Calculated properties

## In3TiZr12 (P4/mmm, tetragonal)
DFT-r2SCAN results
colour CIELAB (L*): 80
colour CIELAB (a*): 1
colour CIELAB (b*): 3
colour CIELAB (C*): 3